Simulation summary

NiPtGe4 (P21212, #18); MACE-MPA-0 (machine-learned potential); incompressibility: 111 GPa
Ni2SnCuIn2 (P3m1, #156); r2SCAN; average DOS within approximately ±0.2 eV of the Fermi level: 0.541 states/eV per atom
VNbFe4 (F-43m, #216); PBEsol+DMFT; calculated energy band gap: 0.00 eV
Heusler NbCo2Al (Fm-3m), -1% uniaxial strain along [001]; PBEsol+DMFT; largest long-lived d-shell local moment in the paramagnetic state: 0.538 μB; highest instantaneous on-site magnetic moment of the d electrons: 1.706 μB; mass enhancement m*/m: 1.975
Nb6MoCo5 (Immm, #71); PBEsol; average DOS within approximately ±0.4 eV of the Fermi level: 1.015 states/eV per atom; DOS spin polarization near EF: 4.98 %; largest on-site spin moment: 1.343 μB
ordered Mg0.5Zn0.25Hg0.25Se (Cm, #8); PBEsol; V/N: 25.8 Å³/atom
Ga2Al3P5 (Cm), +1.5% uniaxial strain along [100]; MACE-MPA-0+D3(BJ) (machine-learned potential); energy difference ΔE with respect to the unstrained lattice: 1.943 meV atom⁻¹; stress along the uniaxial loading direction (positive for tension): 2.056 GPa
AlO (P41212), on the lattice of GaO; HLE17; calculated direct gap Eg,dir: 4.619 eV